Relaxed structures from a DFT study of the reaction O-H* + Sn(iPr)(NMe2)3 → O-Sn(iPr)(NMe2)2* + HNMe2 (first ligand exchange) on α-cristobalite SiO2(101) with 4.9 single silanols per nm²

They can include metastable forms, forms that only their symmetry keeps from distorting, and reference structures, such as a clean host or a free molecule. Many lattices were held, and may come from another functional. Learned potentials proposed many of the starting structures, and made any amorphous part.

A slab (7 C, 34 H, 2 N, 64 O, 32 Si and 1 Sn atoms), relaxed in r2SCAN+rVV10 with the first 40 atoms held:
140
Lattice="12.8567 0 0 -2.0524 12.6918 0 0 0 27.5" pbc="T T F"
H 7.08 2.814 6
H 3.353 5.987 6
H -0.375 9.16 6
H 8.755 12.333 6
H 1.73 0.184 6.474
H 10.859 3.357 6.474
H 7.132 6.53 6.474
H 3.405 9.703 6.474
O 5.86 1.102 7.332
O 2.133 4.275 7.332
O 11.262 7.448 7.332
O 7.535 10.621 7.332
Si 6.589 2.542 7.355
Si 2.862 5.715 7.355
Si -0.866 8.888 7.355
Si 8.264 12.061 7.355
Si 2.254 0.295 7.843
O 9.267 0.518 7.773
Si 11.383 3.467 7.843
O 5.539 3.691 7.773
Si 7.656 6.64 7.843
O 1.812 6.864 7.773
Si 3.929 9.813 7.843
O 10.941 10.037 7.773
O 0 2.816 7.898
O 9.129 5.989 7.898
O 5.402 9.162 7.898
O 1.675 12.335 7.898
Si 5.232 0.017 8.345
O 2.383 1.84 8.29
Si 1.505 3.19 8.345
O 11.512 5.013 8.29
Si 10.634 6.363 8.345
O 7.785 8.186 8.29
Si 6.907 9.536 8.345
O 4.058 11.358 8.29
O 7.806 2.577 8.414
O 4.078 5.75 8.414
O 0.351 8.923 8.414
O 9.481 12.096 8.414
Si 10.777 11.24 8.842
Si 9.107 1.718 8.855
O 10.407 2.678 8.865
Si 5.375 4.89 8.857
O 6.681 5.844 8.868
Si 1.651 8.066 8.853
O 2.956 9.018 8.867
O -0.773 12.191 8.867
O 5.254 0.644 9.842
O 1.524 3.87 9.798
O 10.643 6.989 9.836
O 6.97 10.164 9.825
O 10.539 10.659 10.327
O 8.94 1.134 10.353
O 5.161 4.317 10.357
O 1.45 7.508 10.359
O 0.112 2.156 11.195
Si 0.872 3.588 11.236
O 5.51 8.481 11.225
O 1.779 11.634 11.207
Si 4.619 0.357 11.303
O 9.224 5.327 11.294
Si 10.003 6.748 11.296
Si 6.304 9.898 11.261
O -0.165 4.77 11.6
O 5.273 11.096 11.577
O 3.603 1.551 11.704
O 8.99 7.953 11.656
Si 11.077 10.864 11.834
Si 9.417 1.331 11.89
Si 5.652 4.491 11.892
Si 1.943 7.691 11.89
O -0.323 10.194 11.993
O 10.907 0.75 12.139
O 7.129 3.875 12.085
O 3.422 7.083 12.096
O -1.623 12.428 12.217
Si 12.46 1.122 12.344
O 9.509 2.895 12.28
O 2.063 3.626 12.317
O 5.766 6.05 12.304
O 2.039 9.244 12.336
Si 1.197 10.633 12.346
O 5.779 0.312 12.438
Si 8.662 4.266 12.391
O 11.184 6.769 12.405
Si 4.974 7.451 12.359
O 7.441 9.901 12.41
O 8.383 0.516 12.827
Si 3.327 2.729 12.787
Si -0.364 5.888 12.755
O 0.914 6.88 12.847
Si 8.797 9.098 12.792
O 10.046 10.123 12.833
Si 5.081 12.174 12.776
O 4.633 3.69 12.867
O 1.324 11.392 13.746
O -0.122 1.812 13.799
O 5.278 8.087 13.829
O 8.779 4.906 13.881
H 5.303 9.05 13.919
H 0.821 1.88 14.046
O 2.812 2.164 14.209
H -0.421 4.23 14.249
H 9.672 5.088 14.201
O -0.668 5.161 14.181
O 5.018 11.401 14.193
O 8.696 8.469 14.283
H 8.012 7.804 14.415
H -0.604 9.301 14.515
H 4.221 11.01 14.652
H -1.492 11.831 14.711
H 3.27 1.494 14.812
H 2.32 8.636 14.878
H 5.811 0.598 15.176
C -0.745 9.253 15.599
H 5.272 2.202 15.688
H 3.838 8.289 15.705
Sn 1.415 11.367 15.711
C 2.896 8.84 15.784
H 11.081 8.916 15.758
C -1.592 11.628 15.779
N 3.169 10.281 15.905
H 10.259 11.217 15.93
C 5.28 1.138 15.96
H -0.072 8.491 15.998
N 3.902 0.657 16.086
C -0.555 10.618 16.26
H -1.539 12.584 16.306
H 2.344 8.442 16.651
H 5.845 1.04 16.897
H 4.935 10.025 17.005
H 3.194 2.371 17.069
C 3.971 10.54 17.101
C 3.233 1.286 17.224
H 4.177 11.607 17.203
H 2.205 0.928 17.318
H -0.583 10.522 17.35
H 3.496 10.179 18.027
H 3.754 1.1 18.175

A slab (7 C, 34 H, 2 N, 64 O, 32 Si and 1 Sn atoms), relaxed in r2SCAN+rVV10 with the first 40 atoms held:
140
Lattice="12.8567 0 0 -2.0524 12.6918 0 0 0 27.5" pbc="T T F"
H 7.08 2.814 6
H 3.353 5.987 6
H -0.375 9.16 6
H 8.755 12.333 6
H 1.73 0.184 6.474
H 10.859 3.357 6.474
H 7.132 6.53 6.474
H 3.405 9.703 6.474
O 5.86 1.102 7.332
O 2.133 4.275 7.332
O 11.262 7.448 7.332
O 7.535 10.621 7.332
Si 6.589 2.542 7.355
Si 2.862 5.715 7.355
Si -0.866 8.888 7.355
Si 8.264 12.061 7.355
Si 2.254 0.295 7.843
O 9.267 0.518 7.773
Si 11.383 3.467 7.843
O 5.539 3.691 7.773
Si 7.656 6.64 7.843
O 1.812 6.864 7.773
Si 3.929 9.813 7.843
O 10.941 10.037 7.773
O 0 2.816 7.898
O 9.129 5.989 7.898
O 5.402 9.162 7.898
O 1.675 12.335 7.898
Si 5.232 0.017 8.345
O 2.383 1.84 8.29
Si 1.505 3.19 8.345
O 11.512 5.013 8.29
Si 10.634 6.363 8.345
O 7.785 8.186 8.29
Si 6.907 9.536 8.345
O 4.058 11.358 8.29
O 7.806 2.577 8.414
O 4.078 5.75 8.414
O 0.351 8.923 8.414
O 9.481 12.096 8.414
Si 10.775 11.239 8.846
Si 9.109 1.72 8.854
O 10.408 2.68 8.864
Si 5.376 4.888 8.854
O 6.68 5.845 8.867
Si 1.652 8.066 8.854
O 2.955 9.02 8.866
O -0.774 12.189 8.868
O 5.25 0.653 9.834
O 1.517 3.858 9.805
O 10.678 7.003 9.824
O 6.92 10.169 9.831
O 5.179 4.288 10.344
O 10.519 10.663 10.333
O 8.954 1.152 10.359
O 1.468 7.494 10.358
O 0.134 2.14 11.233
Si 0.876 3.581 11.25
O 9.213 5.325 11.21
O 1.767 11.65 11.2
Si 4.605 0.377 11.292
Si 10 6.74 11.257
O 5.492 8.496 11.258
Si 6.27 9.92 11.285
O -0.173 4.76 11.605
O 8.977 7.94 11.594
O 3.582 1.573 11.674
O 5.261 11.119 11.651
Si 11.057 10.841 11.845
Si 9.426 1.362 11.896
Si 5.664 4.49 11.878
Si 1.935 7.695 11.897
O -0.334 10.184 11.972
O 7.147 3.896 12.11
O 10.905 0.77 12.168
O 5.777 6.059 12.234
O 3.407 7.089 12.159
O 9.538 2.932 12.279
O 2.067 3.649 12.33
O 2.025 9.252 12.316
Si 1.183 10.638 12.329
O -1.653 12.396 12.258
O 5.764 0.365 12.421
Si 12.466 1.109 12.38
Si 8.685 4.297 12.354
O 11.148 6.752 12.401
Si 4.964 7.445 12.379
O 7.448 9.92 12.398
Si -0.384 5.887 12.747
Si 8.767 9.059 12.747
O 8.368 0.587 12.83
Si 3.334 2.739 12.777
O 0.883 6.89 12.839
O 10.039 10.058 12.837
Si 5.066 12.246 12.809
O 4.644 3.697 12.855
O 1.295 11.392 13.73
O -0.102 1.79 13.837
O 8.888 5.022 13.809
O 5.199 8.071 13.861
H 0.846 1.865 14.064
H 6.11 8.295 14.099
O 2.84 2.157 14.197
H 9.793 4.985 14.152
O -0.713 5.167 14.176
H 8.659 7.369 14.202
O 8.479 8.319 14.174
H -0.383 4.266 14.288
O 4.984 11.622 14.29
H -0.656 9.307 14.457
H 4.29 10.99 14.597
H 3.287 1.456 14.775
H 2.202 8.563 14.901
H 5.831 0.596 15.462
C -0.815 9.227 15.535
H 3.743 8.187 15.662
H 10.993 8.94 15.679
Sn 1.409 11.302 15.691
C 2.817 8.754 15.785
H 5.182 2.182 15.92
H -0.192 8.411 15.912
N 3.132 10.186 15.889
H -1.218 11.311 15.901
N 3.812 0.602 16.093
C 5.183 1.113 16.172
C -0.54 10.534 16.277
H 2.287 8.369 16.672
H 4.908 9.88 16.949
H 1.927 0.856 17.012
H 2.947 2.296 16.981
C 2.958 1.208 17.115
C 3.97 10.437 17.061
H 4.224 11.496 17.132
H 5.61 1.009 17.18
C -0.697 10.387 17.785
H 11.148 10.035 18.018
H 3.507 10.115 18.008
H 3.3 0.997 18.139
H 0.001 9.648 18.189
H -0.542 11.327 18.322

A slab (7 C, 34 H, 2 N, 64 O, 32 Si and 1 Sn atoms), relaxed in r2SCAN+rVV10 with the first 40 atoms held:
140
Lattice="12.8567 0 0 -2.0524 12.6918 0 0 0 27.5" pbc="T T F"
H 7.08 2.814 6
H 3.353 5.987 6
H -0.375 9.16 6
H 8.755 12.333 6
H 1.73 0.184 6.474
H 10.859 3.357 6.474
H 7.132 6.53 6.474
H 3.405 9.703 6.474
O 5.86 1.102 7.332
O 2.133 4.275 7.332
O 11.262 7.448 7.332
O 7.535 10.621 7.332
Si 6.589 2.542 7.355
Si 2.862 5.715 7.355
Si -0.866 8.888 7.355
Si 8.264 12.061 7.355
Si 2.254 0.294 7.843
O 9.266 0.518 7.774
Si 11.383 3.467 7.843
O 5.539 3.691 7.774
Si 7.656 6.64 7.843
O 1.812 6.864 7.774
Si 3.929 9.813 7.843
O 10.942 10.037 7.774
O 0 2.816 7.898
O 9.129 5.989 7.898
O 5.402 9.162 7.898
O 1.675 12.335 7.898
Si 5.232 0.017 8.345
O 2.383 1.84 8.29
Si 1.505 3.19 8.345
O 11.512 5.013 8.29
Si 10.634 6.363 8.345
O 7.785 8.186 8.29
Si 6.907 9.536 8.345
O 4.058 11.358 8.29
O 7.806 2.577 8.414
O 4.078 5.75 8.414
O 0.351 8.923 8.414
O 9.48 12.096 8.414
Si 10.776 11.239 8.846
Si 9.109 1.721 8.853
O 10.409 2.679 8.865
Si 5.376 4.888 8.855
O 6.68 5.845 8.867
Si 1.652 8.066 8.856
O 2.956 9.019 8.867
O -0.774 12.19 8.869
O 5.242 0.647 9.839
O 1.524 3.864 9.802
O 10.675 7.003 9.825
O 6.926 10.168 9.83
O 5.177 4.287 10.345
O 10.529 10.659 10.333
O 8.947 1.152 10.355
O 1.466 7.504 10.364
O 0.13 2.145 11.21
Si 0.876 3.585 11.242
O 9.203 5.331 11.213
O 1.763 11.65 11.224
Si 4.604 0.375 11.301
Si 9.997 6.743 11.258
O 5.487 8.498 11.254
Si 6.268 9.921 11.28
O -0.174 4.763 11.595
O 8.98 7.948 11.596
O 5.26 11.125 11.632
O 3.584 1.572 11.69
Si 11.056 10.847 11.848
Si 9.422 1.366 11.89
Si 5.659 4.491 11.879
Si 1.93 7.699 11.905
O -0.338 10.194 12.005
O 7.142 3.897 12.115
O 10.902 0.774 12.153
O 5.772 6.061 12.231
O 3.403 7.093 12.161
O -1.658 12.407 12.248
O 9.535 2.935 12.273
O 2.06 3.644 12.33
O 2.018 9.252 12.339
O 5.768 0.362 12.426
Si 12.46 1.121 12.362
Si 8.68 4.299 12.355
O 11.145 6.749 12.402
Si 4.961 7.448 12.377
O 7.441 9.923 12.398
Si 1.181 10.643 12.359
Si -0.387 5.883 12.745
Si 8.763 9.066 12.748
O 8.37 0.587 12.826
Si 3.328 2.741 12.788
O 0.879 6.887 12.842
O 10.03 10.071 12.838
Si 5.072 12.241 12.801
O 4.637 3.703 12.859
O -0.114 1.814 13.814
O 8.887 5.018 13.813
O 1.297 11.396 13.761
O 5.201 8.073 13.858
H 0.83 1.875 14.058
H 9.795 4.982 14.15
H 6.112 8.3 14.092
O 2.828 2.17 14.211
O -0.714 5.152 14.168
H 8.667 7.383 14.212
O 8.472 8.329 14.175
H -0.397 4.245 14.264
O 5.007 11.601 14.274
H -0.632 9.296 14.635
H 4.3 10.994 14.609
H -1.461 11.831 14.723
H 3.289 1.502 14.819
H 2.238 8.605 14.938
H 5.846 0.644 15.232
H 5.266 2.239 15.748
H 3.789 8.241 15.683
C -0.754 9.295 15.723
Sn 1.455 11.369 15.724
C 2.862 8.805 15.813
C -1.552 11.687 15.802
H 11.069 8.984 15.917
N 3.172 10.238 15.904
C 5.288 1.171 16.006
H 10.293 11.308 15.989
N 3.914 0.668 16.098
H -0.088 8.537 16.141
C -0.525 10.683 16.319
H -1.474 12.67 16.273
H 2.346 8.425 16.709
H 4.969 9.959 16.937
H 5.831 1.07 16.956
H 3.153 2.355 17.092
C 4.024 10.501 17.063
H 4.262 11.564 17.131
C 3.222 1.269 17.239
H 2.205 0.881 17.329
H -0.548 10.636 17.413
H 3.579 10.171 18.016
H 3.747 1.092 18.189

A slab (7 C, 34 H, 2 N, 64 O, 32 Si and 1 Sn atoms), relaxed in r2SCAN+rVV10 with the first 40 atoms held:
140
Lattice="12.8567 0 0 -2.0524 12.6918 0 0 0 27.5" pbc="T T F"
H 7.08 2.814 6
H 3.353 5.987 6
H -0.375 9.16 6
H 8.755 12.333 6
H 1.73 0.184 6.474
H 10.859 3.357 6.474
H 7.132 6.53 6.474
H 3.405 9.703 6.474
O 5.86 1.102 7.332
O 2.133 4.275 7.332
O 11.262 7.448 7.332
O 7.535 10.621 7.332
Si 6.589 2.542 7.355
Si 2.862 5.715 7.355
Si -0.866 8.888 7.355
Si 8.264 12.061 7.355
Si 2.254 0.295 7.843
O 9.267 0.518 7.773
Si 11.383 3.467 7.843
O 5.539 3.691 7.773
Si 7.656 6.64 7.843
O 1.812 6.864 7.773
Si 3.929 9.813 7.843
O 10.941 10.037 7.773
O 0 2.816 7.898
O 9.129 5.989 7.898
O 5.402 9.162 7.898
O 1.675 12.335 7.898
Si 5.232 0.017 8.345
O 2.383 1.84 8.29
Si 1.505 3.19 8.345
O 11.512 5.013 8.29
Si 10.634 6.363 8.345
O 7.785 8.186 8.29
Si 6.907 9.536 8.345
O 4.058 11.358 8.29
O 7.806 2.577 8.414
O 4.078 5.75 8.414
O 0.351 8.923 8.414
O 9.481 12.096 8.414
Si 9.108 1.723 8.845
Si 10.775 11.237 8.85
O 10.408 2.68 8.865
Si 5.376 4.888 8.857
O 6.679 5.845 8.869
Si 1.651 8.072 8.867
O 2.963 9.013 8.863
O -0.776 12.189 8.868
O 5.311 0.656 9.816
O 1.532 3.827 9.828
O 10.654 6.998 9.828
O 6.907 10.146 9.84
O 8.932 1.152 10.345
O 10.504 10.667 10.335
O 5.178 4.287 10.35
O 1.457 7.582 10.401
O 1.78 11.63 11.142
Si 4.588 0.362 11.224
O 0.026 2.182 11.225
O 9.116 5.377 11.222
Si 0.854 3.576 11.264
Si 9.953 6.767 11.255
O 5.476 8.51 11.337
Si 6.252 9.934 11.297
O 3.544 1.575 11.475
O -0.129 4.812 11.602
O 8.959 7.992 11.588
O 5.251 11.16 11.61
Si 11.041 10.87 11.849
Si 9.383 1.399 11.877
Si 5.598 4.477 11.903
Si 1.875 7.808 11.959
O -0.347 10.247 11.976
O 10.839 0.782 12.185
O 9.498 2.972 12.239
O 7.09 3.921 12.194
O 3.338 7.176 12.228
O -1.702 12.439 12.229
O 5.653 6.041 12.284
O 5.721 0.419 12.388
Si 12.399 1.131 12.37
O 2.004 3.526 12.404
Si 8.637 4.33 12.368
O 11.093 6.738 12.403
Si 4.904 7.464 12.445
O 1.968 9.346 12.441
O 7.429 9.979 12.408
Si 1.144 10.765 12.39
Si 3.31 2.607 12.697
Si -0.408 5.922 12.748
Si 8.744 9.106 12.748
O 8.302 0.656 12.815
O 4.577 3.622 12.839
O 10.02 10.093 12.847
Si 5.022 12.286 12.75
O 0.814 6.97 12.866
O 1.206 11.66 13.7
O -0.178 1.808 13.833
O 8.892 5.017 13.834
H 3.084 0.735 13.898
O 5.168 8.049 13.941
O 3.011 1.722 14.034
H 0.749 1.757 14.116
H 9.819 5.01 14.121
H -0.415 4.259 14.245
O -0.741 5.164 14.159
H 8.695 7.437 14.234
H 6.092 8.237 14.159
O 8.415 8.358 14.163
O 4.877 11.586 14.19
H 5.543 1.914 14.659
H 1.848 11.295 14.882
H 8.013 2.001 15.042
H 3.481 9.486 14.951
H 7.249 3.499 15.562
H 1.905 9.016 15.622
C 5.927 1.811 15.678
C 7.319 2.425 15.772
C 2.792 9.638 15.783
N 2.383 11.056 15.846
Sn 4.111 12.355 15.829
H 5.949 10.025 16.025
H 3.928 2.019 16.521
H 4.881 3.497 16.475
C 4.935 2.417 16.657
H 3.277 9.338 16.716
H 7.754 2.309 16.77
H 0.599 10.635 16.883
H 1.097 12.337 16.914
C 1.459 11.308 16.96
C 6.053 10.38 17.053
H 7.125 10.544 17.239
N 5.306 11.606 17.247
H 5.242 2.278 17.699
H 5.716 9.58 17.731
H 1.953 11.138 17.922
H 6.949 0.441 18.633
C 5.446 12.189 18.561
H 6.502 12.403 18.791
H 5.067 11.523 19.354
